Q: What does TASK on r2SCAN geometries give for bulk ZnO (P63mc) in which thallium occupies 6.25% of the zinc positions (impurity density 2.6×10²¹ cm⁻³) (periodically doped with neutral impurities, r2SCAN cell parameters from before doping, excluding SOC) (remark: not checked against measurements; its carriers are neither clearly free nor bound)?
A: The mean energy of the minority-spin Tl s level in the conduction band (above the valence band edge) is 2.28 eV, the bottom of the minority-spin Tl s level in the conduction band (above the valence band edge) is 1.23 eV, the top of the minority-spin Tl s level in the conduction band (above the valence band edge) is 2.62 eV, the filling of the minority-spin Tl s level in the conduction band is 17 % and the share on Tl of the minority-spin Tl s level in the conduction band is 34 %.